Simulation summary

## hexagonal cobalt silicide Co3Si [P63/mmc], substitutional W on the Co site, substitution level 1/18
HSE06 results
near-Fermi-level density of states (DOS, window half-width ≈ 0.4 eV): 0.459 states/eV per atom

## B11 AuTi [P4/nmm]
HSE06 results
near-Fermi-level density of states (DOS, window half-width ≈ 0.4 eV): 0.388 states/eV per atom

## trigonal C2N4NbTi5 [P3m1], neutral vacancy on the Ti sublattice (site 5 of 5), 48-site supercell
HSE12s results
near-Fermi-level density of states (DOS, window half-width ≈ 0.4 eV): 0.237 states/eV per atom

## monoclinic intermetallic In2SnBi2 [C2/m], substitutional Al on the Sn site, doped with 25% aluminum
PBEsol results
remark: doubtful
near-Fermi-level density of states (DOS, window half-width ≈ 0.4 eV): 0.468 states/eV per atom

## ZrSe [Cmcm]
optB86b-vdW results
near-Fermi-level density of states (DOS, window half-width ≈ 0.4 eV): 0.395 states/eV per atom

## hexagonal intermetallic Mg3Pt3Zn2 [P63/mcm], substitutional Ga on the Zn site, substitution level 1/8
r2SCAN+SOC results
near-Fermi-level density of states (DOS, window half-width ≈ 0.4 eV): 0.360 states/eV per atom

## tetragonal barium copper germanide BaCuGe3 [I4mm]
HISS results
near-Fermi-level density of states (DOS, window half-width ≈ 0.4 eV): 0.199 states/eV per atom

## monoclinic PtSe3TaTe [Cm], substitutional Nb on the Ta site, doped with 16.7% niobium
r2SCAN+rVV10 results
near-Fermi-level density of states (DOS, window half-width ≈ 0.4 eV): 0.468 states/eV per atom

## ZrTaNb2 [P4/mmm], W substituting for Nb, 25% W
r2SCAN results
near-Fermi-level density of states (DOS, window half-width ≈ 0.4 eV): 1.343 states/eV per atom

## orthorhombic Ag2MgSe4Te [Imma], substitutional Cu on the Mg site, substitution level 1/4
HSE06 results
near-Fermi-level density of states (DOS, window half-width ≈ 0.4 eV): 0.182 states/eV per atom

## Ta6CoC3S6 [C2/m], neutral C vacancy (site 1 of 2), 32-atom cell
r2SCAN results
near-Fermi-level density of states (DOS, window half-width ≈ 0.4 eV): 0.366 states/eV per atom
spin polarization around the Fermi energy: -5.95 %
total magnetic moment per cell: 3.04 Bohr magnetons
highest spin magnetic moment among all atomic sites: 1.772 Bohr magnetons

## tetragonal hafnium rhodium antimonide HfRh6Sb [P4/mmm]
PBEsol results
near-Fermi-level density of states (DOS, window half-width ≈ 0.4 eV): 0.752 states/eV per atom

## tetragonal strontium palladium silver germanide SrPdAgGe2 [I-4m2], substitutional Sb on the Ge site, substitution level 1/10
r2SCAN results
near-Fermi-level density of states (DOS, window half-width ≈ 0.4 eV): 0.404 states/eV per atom

## trigonal hafnium vanadium arsenide Hf6VAs2 [P31m], substitutional Nb on the Hf site (12-fold site), substitution level 1/18
optB88-vdW results
near-Fermi-level density of states (DOS, window half-width ≈ 0.4 eV): 0.750 states/eV per atom

## Nb2WAlC2 [P63mc]
vdW-DF2 results
near-Fermi-level density of states (DOS, window half-width ≈ 0.4 eV): 0.408 states/eV per atom

## tetragonal intermetallic MgPt2In [I4/mmm], neutral vacancy on the Mg sublattice, 32-site supercell
r2SCAN results
near-Fermi-level density of states (DOS, window half-width ≈ 0.4 eV): 0.265 states/eV per atom

## tetragonal intermetallic CaTi2Ir2 [I4/mmm], neutral native Ir interstitial, 25-site supercell
HSE06 results
near-Fermi-level density of states (DOS, window half-width ≈ 0.4 eV): 0.462 states/eV per atom

## tetragonal intermetallic V2PdCu [P4/mmm], substitutional Ag on the Cu site, substitution level 1/8
rMS-RPBEl results
near-Fermi-level density of states (DOS, window half-width ≈ 0.4 eV): 0.964 states/eV per atom

## orthorhombic scandium cadmium nitride Sc25Cd2N27 [Immm], two dopants in close proximity
r2SCAN+rVV10 results
near-Fermi-level density of states (DOS, window half-width ≈ 0.4 eV): 0.207 states/eV per atom

## Nb2W2S7Te [P3m1], Sb substituting for Nb (3-fold site), 16.7% Sb
rVV10 results
near-Fermi-level density of states (DOS, window half-width ≈ 0.4 eV): 0.372 states/eV per atom

## trigonal tantalum tungsten molybdenum nitride Ta2WMoN4 [P3m1], neutral Ta antisite on the Mo site, 32-site supercell
r2SCAN results
near-Fermi-level density of states (DOS, window half-width ≈ 0.4 eV): 0.270 states/eV per atom

## tetragonal intermetallic HfZrMoRh [P4mm], neutral vacancy on the Mo sublattice, 32-site supercell
r2SCAN+SOC results
near-Fermi-level density of states (DOS, window half-width ≈ 0.4 eV): 0.837 states/eV per atom

## rhombohedral intermetallic PtCu3Al3 [R3m], neutral Pt antisite on the Al site (next to 6 Al and 6 Cu), 28-site supercell
r2SCAN results
near-Fermi-level density of states (DOS, window half-width ≈ 0.4 eV): 0.355 states/eV per atom

## hexagonal intermetallic Hf2Pt3Pd3 [P63/mmc]
mBEEF results
near-Fermi-level density of states (DOS, window half-width ≈ 0.4 eV): 0.177 states/eV per atom